Calculated properties

compound, symmetry, functional, result
ZrRuSn, P4/nmm, DFT (r2SCAN), Fermi-level DOS projected onto Zr 4d orbitals (per eV per Zr atom) 0.36; Fermi-level DOS projected onto Ru 4d orbitals (per eV per Ru atom) 0.26; Fermi-level DOS projected onto Sn 5s orbitals (per eV per Sn atom) 0.005; Fermi-level DOS projected onto Sn 5p orbitals (per eV per Sn atom) 0.16
Ca₂LaRh, Cmcm, DFT (r2SCAN), Fermi-level DOS projected onto Ca 3d orbitals (per eV per Ca atom) 0.30; Fermi-level DOS projected onto La 5d orbitals (per eV per La atom) 0.77; Fermi-level DOS projected onto La 4f orbitals (per eV per La atom) 0.032; Fermi-level DOS projected onto Rh 4d orbitals (per eV per Rh atom) 0.14
ScMnSn, P-62m, DFT (r2SCAN), Fermi-level DOS projected onto Sc 3d orbitals (per eV per Sc atom) 0.98; Fermi-level DOS projected onto Mn 3d orbitals (per eV per Mn atom) 0.66; Fermi-level DOS projected onto Sn 5s orbitals (per eV per Sn atom) 0.008; Fermi-level DOS projected onto Sn 5p orbitals (per eV per Sn atom) 0.10
A15 Fe, Pm-3n, DFT (r2SCAN), Fermi-level DOS projected onto Fe 3d orbitals (per eV per Fe atom) 0.73
SrMg₃Pd, P2₁/m, DFT (r2SCAN), Fermi-level DOS projected onto Sr 4d orbitals (per eV per Sr atom) 0.70; Fermi-level DOS projected onto Pd 4d orbitals (per eV per Pd atom) 0.11
Y₅Al₄, C2/m, DFT (r2SCAN), Fermi-level DOS projected onto Y 4d orbitals (per eV per Y atom) 0.65; Fermi-level DOS projected onto Al 3p orbitals (per eV per Al atom) 0.25
LaAuPb, P6₃/mmc, DFT (r2SCAN), Fermi-level DOS projected onto La 5d orbitals (per eV per La atom) 0.29; Fermi-level DOS projected onto La 4f orbitals (per eV per La atom) 0.042; Fermi-level DOS projected onto Au 5d orbitals (per eV per Au atom) 0.040; Fermi-level DOS projected onto Pb 6s orbitals (per eV per Pb atom) 0.015; Fermi-level DOS projected onto Pb 6p orbitals (per eV per Pb atom) 0.10
Ti₂Pd₈As, Immm, DFT (r2SCAN), Fermi-level DOS projected onto Ti 3d orbitals (per eV per Ti atom) 0.66; Fermi-level DOS projected onto Pd 4d orbitals (per eV per Pd atom) 0.14; Fermi-level DOS projected onto As 4s orbitals (per eV per As atom) 0.025; Fermi-level DOS projected onto As 4p orbitals (per eV per As atom) 0.16